DFT results

Ta4CdC2As in Amm2 was studied in optPBE-vdW, where its density of states within about 0.4 eV of the Fermi energy equals 0.342 states/eV per atom. Pt$_{3}$Cu$_{4}$ in R3 was studied in r2SCAN, where its a equals 7.018 Å and its lattice constant c equals 6.562 Å. Within rev-vdW-DF2, a Si-for-Ga substitution in ZrCu$_{2}$Ga in Fm$\bar{3}$m (on 1 of 8 sublattice sites) (remark: doubtful: it includes the strain energy of another functional's geometry) is found to have a ΔE$_{sub}$ of 0.6 eV. a LaNiGa(11$\bar{2}$0) slab in P6$_{3}$/mmc (4.3-Å-thick slab) was studied in HSE06, where its calculated band gap equals 0.0 eV.